Computed values

compound; space group; system; theory; remark; result
orthorhombic Li3PS2Se2; Fmm2; neutral Se_S center, 32-atom simulation cell; DFT (PBE); doubtful: the result may have an error that comes from the set-up or the analysis; average outward relaxation of the first-neighbor shell around the defect 0.055 angstrom
TiPtSi2; Pm; neutral Si vacancy (site 1 of 8), 32-atom cell; DFT (PBEsol); -; "average outward relaxation of the first-neighbor shell around the defect -0.017 angstrom; max. displacement of host atoms 0.215 angstrom"